First-principles data

[r2SCAN+rVV10] TiCoGeSi (1 0 0) surface (Pmn21, #31), 5.7 Å film: work function = 4.56 eV
[GGA-PBEsol] Ta5Ru intermetallic (Cmmm, #65), (0 1 0) surface, 6.8 Å film: work function = 4.91 eV
[GGA-PBEsol] NaZr2TiF11 (sodium zirconium titanium fluoride) (C2/m, #12), neutral Ti self-interstitial (Ti_i), 30-atom cell: electronic DOS in a window of about ±0.4 eV centered on the Fermi energy = 0.279 states/eV per atom, spin polarization near E_F = 54.61 %, total magnetic moment per cell = 4 μB, maximum atom-resolved spin moment = 1.130 μB
[WC] Au3Ag2Sn3 intermetallic (P63/mcm, #193) (remark: doubtful: it includes the strain energy of another functional's geometry): ΔE_f = -0.08 eV/atom
[r2SCAN meta-GGA] RhPt4Al5 intermetallic (P4/m, #83), (1 1 0) surface, 14.3 Å film: electronic DOS in a window of about ±0.2 eV centered on the Fermi energy = 0.393 states/eV per atom
[Stillinger-Weber (force field)] Hg2Zn3Se4Te (R3m), (010) surface, 8.4 Å film: surface energy σ = 0.68 J/m^2
[GGA-PBEsol] orthorhombic CaZrO3 (Pnma), Mo substituting for Ca, 1 in 8: total magnetic moment per cell = 4 μB, maximum atom-resolved spin moment = 2.254 μB
[DFT-LDA] CsK3Cu2P2 (cesium potassium copper phosphide) (Pm, #6), neutral Cs vacancy (V_Cs), 32-atom cell: calculated widest band gap in the vicinity of the Fermi level = 0.865 eV, calculated HOMO-LUMO gap = 0.000 eV
[GW (G0W0@r2SCAN)] YGaAl6N8 (yttrium gallium aluminum nitride) (P-42m, #111): calculated widest band gap in the vicinity of the Fermi level = 3.846 eV, calculated HOMO-LUMO gap = 3.846 eV
[GGA-PBEsol] antifluorite Mg2Ge, Ge-site Cl (Cl_Ge), 1 in 16: calculated HOMO-LUMO gap = 0.000 eV
[PET-OMAD-S (machine-learned potential)] Ta4Mo intermetallic (I4/m, #87), (1 0 0) surface, 14.6 Å film: surface energy σ = 3.10 J/m^2
[r2SCAN meta-GGA] SrLa2Ag intermetallic (P4mm, #99), neutral La vacancy (V_La) (next to 4 Ag, 8 La and 1 Sr), 32-atom cell: electronic DOS in a window of about ±0.4 eV centered on the Fermi energy = 1.128 states/eV per atom
[HSE06 hybrid DFT] Mn2AsSb (11-20) surface (P-6m2, #187), 7.5 Å film: electronic DOS in a window of about ±0.2 eV centered on the Fermi energy = 0.248 states/eV per atom, spin polarization near E_F = 98.77 %, maximum atom-resolved spin moment = 4.254 μB
[GGA-PBEsol] TiNbO4 (titanium niobium oxide) (I41md, #109), (1 1 0) surface, 9.4 Å film: calculated direct band gap = 0.360 eV
[r2SCAN+SOC] Ca2HfPt4Ga3 intermetallic (P-4m2, #115): electronic DOS in a window of about ±0.4 eV centered on the Fermi energy = 0.474 states/eV per atom
[GGA-PBEsol] Zr2CoGa3 intermetallic (P63/mmc, #194): B_0 = 144 GPa